Computed values

crystal & space group & case & theory & remark & product ρλ of resistivity and mean free path (constant mean free path, along a) [×10⁻¹⁶ Ω m²] & product ρλ of resistivity and mean free path (constant mean free path, along c) [×10⁻¹⁶ Ω m²] & product ρλ of resistivity and mean free path (constant mean free path, from the conductivity's mean over directions) [×10⁻¹⁶ Ω m²] \\
\hline
1T-RhTe2 & P-3m1 & r2SCAN structure & r2SCAN + SOC & without dispersion, so weakly bound layers or chains may lie too far apart & 13.2 & 24.4 & 15.5 \\